Calculated properties

formula  space group  system  theory  result
LuZrGe  I4/mmm  -  r²SCAN  formation energy -0.74 eV per atom
RuIrBe2  Fm-3m  -  r²SCAN, from the optical spectrum  plasma energy of the free electrons 9.95 eV
Mg2ZnTeO6  No. 2  -  DD-r²SCANH with spin-orbit coupling  calculated band gap 5.88 eV
Sr3Al2N4  No. 52  -  r²SCAN with independent particles and HSE06's gap, at long wavelengths  long-wave birefringence by independent particles 0.014; long-wave refractive index by independent particles 2.19
Hg3GeF6  R-3  -  HSE  calculated band gap 2.92 eV
K2PdC2  No. 71  gap: HSE06, wavelength: 589, thickness: 500  r²SCAN with independent particles and HSE06's gap  electronic permittivity by independent particles 5.13
NdAgTe2  No. 18  temperature: 300  Boltzmann equation in r²SCAN  mean lattice thermal conductivity in r2SCAN at 300 K 0.64 W/(m K); lattice thermal conductivity in its worst direction at 300 K by the Boltzmann equation in r2SCAN 0.63 W/(m K); ratio of the best direction's lattice thermal conductivity to the worst's at 300 K by the Boltzmann equation in r2SCAN 1.04; mean width of the phonons, as a share of their frequency, at 300 K by the Boltzmann equation in r2SCAN 6.9 %; share of the lattice thermal conductivity that is tunnelling between modes at 300 K by the Boltzmann equation in r2SCAN 37 %
LaFeF6  No. 143  -  r²SCAN+U  largest atomic moment 4.07 μB; magnetisation 0.00 T; lead of parallel spins over the best other order -1 meV per magnetic atom